First-principles data

DD-PBE0 on HSE06 geometries gives the gallium–hydrogen complex ($\mathrm{Ga_{As}}$–$\mathrm{H_{i}}$) in zinc-blende gallium arsenide (charge 0, spin 1/2, about Cs symmetry, nucleus: As with 4 Ga at 2.44 to 2.46 Å, 4.11 Å from the atom with the most spin, mean of 2 alike) an arsenic-75 quadrupolar coupling constant C$_{Q}$ of 11.9 MHz and a net spin within the atom's Voronoi cell of 0.039 electrons.